First-principles data

| Compound | Method | Remark | Result |
|---|---|---|---|
| single Au adatom on clean GaN(10-10) | GGA-PBEsol | the same calculation in r2SCAN+rVV10 missed its lab check on barriers | E_d (hopping, easiest direction) 0.453 eV; ΔE_hop, second easiest direction 0.719 eV |
| isolated Ru adatom on strained Mo(110) (in-plane ε_xx = ε_yy = −3%) | RPBE | not checked against measurements | E_d (hopping, easiest direction) 0.716 eV |
| isolated Cu adatom on Cu(111) with in-surface Mo at a concentration of 1/4 ML | r²SCAN+rVV10 | not checked against measurements; the added element's arrangement is assumed | E_d (hopping, easiest direction) 0.345 eV; surface exchange barrier 0.558 eV |
| isolated Ir adatom on strained W(110) (in-plane ε_xx = ε_yy = −1.5%) | GGA-PBEsol | not checked against measurements | E_d (hopping, easiest direction) 0.933 eV |
| a single Pt adatom on bare α-Al2O3(0001) | HSE06//r²SCAN+rVV10 | the same calculation in r2SCAN+rVV10 missed its lab check on barriers | E_d (hopping, easiest direction) 0.558 eV |
| one adsorbed Sn atom on an Ag(111) substrate | RPBE | the same calculation in r2SCAN+rVV10 missed its lab check on barriers | E_d (hopping, easiest direction) 0.040 eV |
| single Si atom adsorbed on the bare Ta-terminated θ-TaN(0001) surface | rev-vdW-DF2 | the same calculation in r2SCAN+rVV10 missed its lab check on barriers | E_d (hopping, easiest direction) 0.421 eV |
| single Co adatom on bare Ti-terminated TiN(111) | r²SCAN+rVV10 | this method missed its lab check on barriers; functionals disagree on its spin; the slab's magnetism may be an artefact | E_d (hopping, easiest direction) 0.120 eV |
| Cu/H/Ge(100)-(2×1) (single Cu adatom, one H per dimer atom) | HSE06//r²SCAN+rVV10 | the same calculation in r2SCAN+rVV10 missed its lab check on barriers; the adatom is metastable, as it's lower once it enters or rearranges the surface | E_d (hopping, easiest direction) 0.074 eV; ΔE_hop, second easiest direction 0.216 eV |
| Al adatom on Al(111) | RPBE | the same calculation in r2SCAN+rVV10 missed its lab check on barriers | E_d (hopping, easiest direction) 0.038 eV |
| Rh adatom on Rh(100) | RPBE | the same calculation in r2SCAN+rVV10 missed its lab check on barriers | E_d (hopping, easiest direction) 0.859 eV; surface exchange barrier 1.084 eV |
| single Mo adatom on 1 ML pseudomorphic Ti/Ta(110) | GGA-PBEsol | not checked against measurements; the program warned about an electronic state; the added element's arrangement is assumed | E_d (hopping, easiest direction) 0.564 eV; surface exchange barrier 0.639 eV |